Simulation summary

r²SCAN+rVV10 run on AsNiS3 [C2/m] finished: DOS near EF (about ±0.2 eV) = 0.445 states/eV per atom
rVV10 run on TiMoTe4 (titanium molybdenum telluride) [P-6m2], +4.5% shear strain between [11-20] and [0001] finished: DOS near EF (about ±0.2 eV) = 0.316 states/eV per atom, E_strain = 1.830 meV/atom, shear stress τ = 0.437 GPa